First-principles data

Crystal	Space group	Case	Theory	Volume [Å³/atom]
ScRuC2	P4/nmm	-	r2SCAN	11.7
NbFe₂Si	Fm3̄m, cubic	-	PBEsol	12.0
Ag3Al5	Cm	-	PET-MAD-S 1.6 (machine-learned potential)	16.3
Nb₅B₆	Cmmm, orthorhombic	-2.4% biaxial strain in the (100) plane	r2SCAN	10.4
LaLuO₃	Imma, orthorhombic	-	PBEsol	14.5
Fe₃CoPt₄	C2/m, monoclinic	-	MACE-MPA-0 (machine-learned potential)	14.0
VTiMoS₆	P3m1, trigonal	-	r2SCAN+rVV10	18.3
Hf₂RuPdP₂	Ama2, orthorhombic	-	PBEsol	17.3